| compound | symmetry | case | method | result |
|---|---|---|---|---|
| BaSrAu4O8 | I-4 | - | MACE-MPA-0 (machine-learned potential) | vt (polycrystal) 2.008 km s⁻¹; Debye temperature from elastic wave velocities 269.0 K |
| ZrB2 | - | (11-20) surface slab, t ≈ 8 Å, outermost Zr atoms replaced with Hf | WC | work function φ 4.12 eV |